## ordered ZrCuSi0.5Ge0.5P (P-4m2), superlattice with 1/1 periodicity
MS0 results
density of states within about 0.4 eV of the Fermi level: 0.164 states/eV per atom